Rb2AgAuSe2 [P-6m2] was studied in PET-MAD-S 1.6+D3(BJ) (machine-learned potential) (remark: without LO-TO splitting), where its highest Γ-point phonon frequency equals 164 cm^-1.

Within HSE, SrOs₂O₆ [P-31m, no. 162] (+1.5% (0001) biaxial strain, out-of-plane dimension fixed) is found to have an E_strained − E_unstrained of 7.152 meV/atom and a mean biaxial stress (tension positive) of 5.358 GPa.

CdAlAsTe [R3m] was studied in r²SCAN, where its volume per atom equals 28.2 Å3/atom.

Ti4TaCo3 [P4/mmm] was studied in r²SCAN, where its average DOS within approximately ±0.2 eV of the Fermi level equals 0.995 states/eV per atom.

Within PET-OMat-S (machine-learned potential), TaWMo2C4 [P3m1] is found to have a volume per atom of 10.7 Å3/atom.

Within r²SCAN, Na2TlInF6 [R3] (+3% shear strain between [0001] and [11-20]) is found to have an average nearest-neighbor distance of 2.173 Å, a minimum distance from In to its nearest neighbors of 2.078 Å and a longest center-to-vertex distance in the In coordination polyhedron of 2.109 Å.

Within r²SCAN, WMoC₂ [P-6, no. 174] is found to have an electron-phonon resistivity at 300 K of 22.7 μΩ-cm.

TaIr5 [P2/m] was studied in r²SCAN, where its average DOS within approximately ±0.4 eV of the Fermi level equals 0.629 states/eV per atom and its largest normal-mode wavenumber at the simulation cell's Brillouin-zone center equals 209.6 cm^-1.

Ti₂CuPtGa₂ [P-6m2, no. 187] was studied in r2SCAN+SOC, where its volume per atom equals 14.8 Å3/atom.

Within EAM (force field), WAg2Cu [P4/mmm] (remark: without LO-TO splitting) is found to have a highest Γ-point phonon frequency of 193 cm^-1.

15R-SiC ([11-20] axis strained uniaxially by -1.6%) was studied in SevenNet-l3i5 (machine-learned potential), where its E_strained − E_unstrained equals 2.782 meV/atom and its uniaxial stress σ (positive in tension) equals -5.286 GPa.

BaNiZnBr₆ [P312, no. 149] was studied in HSE, where its G_Hill equals 11.00 GPa, its E_VRH equals 29.40 GPa, its elastic constant C11 equals 51.91 GPa, its elastic constant C12 equals 25.53 GPa, its elastic constant C13 equals 21.10 GPa and its elastic constant C33 equals 36.41 GPa.